- Sr₂PdSn₃ in Fmmm, No. 69, platinum at the palladium position, 1 out of 4: HSE06 ΔE_sub -0.10 eV
- Sr₃La₃Si₄ in C2, No. 5, neutral missing strontium atom (12-fold site), supercell size: 30 atoms, reference: pure elements: HSE06 (remark: doubtful: it includes the strain energy of another functional's geometry) formation energy E_f 1.81 eV